Calculated properties

hybrid DFT (HSE06) predicts that neutral Fe on the Si site in tetragonal Fe4Nb5Si4 in I4/m (26-atom cell, chemical potentials of the pure elements) (remark: doubtful: it includes the strain energy of another functional's geometry) has a formation energy E_f of -5.48 eV.

DFT (r2SCAN) predicts that a neutral Zr vacancy defect (4-fold site) in monoclinic LaNbO8Zr2 in C2 (24-atom cell, chemical potentials of the pure elements) has a formation energy E_f of 15.83 eV.

DFT-LDA gives neutral Mo on the Pt site (next to 4 Mg and 8 Pt) in tetragonal MgMoPt6 in P4/mmm (32-atom cell, chemical potentials of the pure elements) a formation energy E_f of 1.76 eV.

SG4 predicts that neutral Ru on the Zn site in cubic GaPdRuZn in F-43m (32-atom cell, chemical potentials of the pure elements) (remark: doubtful: it includes the strain energy of another functional's geometry) has a formation energy E_f of 1.99 eV.

PET-OMAD-S (machine-learned potential) gives a neutral Mg interstitial in tetragonal Bi3Mg4Rb in P4/mmm (32-atom cell, chemical potentials of the pure elements) a formation energy E_f of 0.61 eV.

DFT (r2SCAN) predicts that a neutral In interstitial in orthorhombic In6La5Sr in Immm (24-atom cell, chemical potentials of the pure elements) has a formation energy E_f of 1.26 eV.

PET-OMAD-S (machine-learned potential) gives a neutral Cu vacancy (next to 3 Ag and 9 Cu) in Ag5Cu4 in P-3m1 (36-atom cell, Cu-rich) a formation energy E_f of 1.03 eV.

r²SCAN+D3(BJ) predicts that a neutral As vacancy defect (site 1 of 4) in rhombohedral As4BGa4Sb in R3m (40-atom cell, chemical potentials of the pure elements) has a formation energy E_f of 2.05 eV.

DFT (PBEsol) gives a neutral Cl-on-Ni antisite in Fr2NiCl6 in Fm-3m (36-atom cell, from the pure elements) a formation energy E_f of 4.59 eV.

hybrid DFT (HSE06) gives a neutral B vacancy (site 3 of 4) in GaB4P4Sb in Imm2 (50-atom cell, from the pure elements) (remark: doubtful: it includes the strain energy of another functional's geometry) a formation energy E_f of 3.64 eV.

DFT (r2SCAN) gives a neutral Sb vacancy defect (site 2 of 3) in tetragonal CaPd3Sb4Sr2 in P-4m2 (30-atom cell, chemical potentials of the pure elements) a formation energy E_f of 0.86 eV.

PET-OMat-S (machine-learned potential) predicts that a neutral N vacancy defect (next to 3 Nb and 3 Ti) in trigonal N3NbTiW in P3m1 (24-atom cell, chemical potentials of the pure elements) has a formation energy E_f of 3.66 eV.

r²SCAN+rVV10 predicts that neutral Co on the Al site (next to 6 Al, 2 Co, 4 Ni and 2 Rh) in orthorhombic Al6CoNi4Rh in Pmm2 (24-atom cell, chemical potentials of the pure elements) (remark: doubtful: it includes the strain energy of another functional's geometry) has a formation energy E_f of 1.66 eV.

PET-OMat-S (machine-learned potential) predicts that a neutral Ge vacancy (site 3 of 4) in Ge2Si3C2 in Cm (42-atom cell, from the pure elements) has a formation energy E_f of 4.13 eV.

DFT (PBEsol) predicts that a neutral Ag vacancy defect (11-fold site) in rhombohedral Ag8BaTe6 in R-3 (30-atom cell, chemical potentials of the pure elements) has a formation energy E_f of 0.74 eV.

DFT (PBEsol) predicts that a neutral Cu interstitial defect in tetragonal Ag2GeMnS4 in I-4 (32-atom cell, chemical potentials of the pure elements) has a formation energy E_f of 1.11 eV.